First-principles data

| Crystal | System | Method | Remark | Lower limit of log10 of the uptake rate on oxidized Cu over that on SiO₂ at 250 °C | log10 of the oxidized-Cu/SiO₂ uptake rate ratio, upper limit, at 250 °C |
|---|---|---|---|---|---|
| Cu2O(100) with 5.6 bridging OH per nm² (a model of copper's native oxide) versus amorphous SiO2 with 4.1 OH per nm² | initial uptake of MoCl5 after the inhibitor acetic acid (100 Pa; a full layer wherever it stays), precursor at 10 Pa | transition-state theory on HSE06-D3(BJ)//r2SCAN+rVV10 (no better than guessing on published processes) | r2SCAN+rVV10 missed its lab check on sticking probabilities; first steps on ideal surfaces, not a film's selectivity; one patch of a glass that a learned potential made; the limits are for a further step that takes 1 s or no time; the slab has a lower form; this approach missed its lab check on selectivity; uptake on oxidised Cu is rough | 3.9 | 13.2 |